First-principles data

MgSc₂SiO₆ (R3̄, rhombohedral) / MACE-MPA-0 (machine-learned potential) / B_0 142 GPa